Ba6As3O2 in I4/mmm / r2SCAN+rVV10 / ΔE_f -1.85 eV per atom
Cu16Cd8Sn7GeTe32 in I-42m / r2SCAN+rVV10 / ΔE_f -0.24 eV per atom
TaCoSi in No. 62 / r²SCAN / ΔE_f -0.68 eV per atom
PbOsO3 in No. 227 / r2SCAN+rVV10 / ΔE_f -1.17 eV per atom
Au2InGa in No. 11 / r2SCAN+rVV10 / ΔE_f -0.23 eV per atom
TbAgGa2 in No. 63 / r²SCAN / ΔE_f -0.53 eV per atom
Y2AlSi2 in No. 71 / r²SCAN / ΔE_f -0.78 eV per atom
Sb2SiSe4 in R3m / vdW-DF-cx / ΔE_f -0.17 eV per atom
LiRh2Zn3 in No. 65 / r²SCAN / ΔE_f -0.46 eV per atom
Mg4HgS5 in No. 82 / HSE / ΔE_f -1.30 eV per atom
VWO4 in No. 60 / r2SCAN+U / ΔE_f -2.28 eV per atom
Cd15ReO8Te8 in C2 / r²SCAN / ΔE_f -0.68 eV per atom
Li3Ba2TaN4 in No. 15 / r2SCANh / ΔE_f -1.03 eV per atom
BaCu2Ga3 in Cmcm / r²SCAN / ΔE_f -0.37 eV per atom
K2Ti2O5 (potassium dititanate) in No. 12 / r²SCAN / ΔE_f -2.91 eV per atom
Ba3FeNb2O9 in No. 164 / r²SCAN / ΔE_f -2.98 eV per atom